CuSnIrS4 (101) surface (Imma, #74), half a plane of Sn termination above Cu by r2SCAN -> work function φ 5.02 eV
MgMnPd6 (101) surface (I4mm, #107), Mg termination above Pd and Mn by r2SCAN -> work function φ 4.01 eV
PrRu4Sb12 (211) surface (Im-3, #204), Sb termination above Sb and Sb by r2SCAN -> work function φ 4.68 eV
Sc9Te2 (021) surface (Cmc2_1, #36), 2 Sc termination above 2 Sc by r2SCAN -> work function φ 3.19 eV